According to one-shot HSE06 on r²SCAN+rVV10 orbitals and geometries, a free-standing (110) film of 2 cation layers cut from tetragonal (P42/nmc) ZrO2 (indexed on a 3.6 × 3.6 × 5.2 Å cell, with 2 × (O replaced by 2 F) on each face per 26 Å² cell) (remark: not checked against measurements; the film left that phase as it relaxed, and what it became depends on the search) has a slab excess energy over the bulk crystal and isolated HF and H2O at 0 K, divided by the combined area of both faces of -1.482 J/m2 and an E_form referenced to monoclinic P21/c bulk and free molecular HF and H2O at 0 K of -1126.7 meV per cation.

At the PBEsol on r²SCAN+rVV10 geometries level, a free-standing (111) film of 8 cation layers cut from polar orthorhombic (Pca21) Hf0.5Zr0.5O2 (polar axis c, Hf and Zr in alternate planes, in-plane lattice relaxed, with areas as cut, bare) (remark: not checked against measurements; includes the effect of the field from its faces' net charge) shows a slab energy in excess of the bulk crystal divided by the total area of both surfaces of 1.422 J/m2 and a relative energy ΔE referenced to monoclinic P21/c bulk of 306.9 meV per cation.

At the PBEsol on r²SCAN+rVV10 geometries level, a free-standing (110) film of 3 cation layers cut from tetragonal (P42/nmc) HfO2 (indexed on a 3.6 × 3.6 × 5.2 Å cell, bare) (remark: not checked against measurements; the film left that phase as it relaxed, and what it became depends on the search) shows a slab energy in excess of the bulk crystal divided by the total area of both surfaces of 1.355 J/m2, a relative energy ΔE referenced to monoclinic P21/c bulk of 867.9 meV per cation and an absolute difference in E_vac between the top and bottom surfaces of 0.01 eV.

At the r²SCAN on r²SCAN+rVV10 geometries level, a free-standing (0001) film of 3 cation layers cut from wurtzite (P63mc) AlN (bare, faces named by its polarization as cut) (remark: not checked against measurements; the film left that phase as it relaxed, and what it became depends on the search) shows a slab energy in excess of the bulk crystal divided by the total area of both surfaces of 1.873 J/m2, a relative energy (bulk P63mc wurtzite taken as zero) of 649.3 meV per cation and a vacuum level offset ΔE_vac (positive polar face minus negative polar face) of 0.00 eV.